Simulation summary

WC run on L12 TaRh3, +2.4% strain along the [001] axis, no transverse cell relaxation finished: calculated bandgap = 0.00 eV
PET-OMat-S (machine-learned potential) run on MgNb2Ru3 (space group P4/mmm) finished: mean atomic volume = 16.0 Å³/atom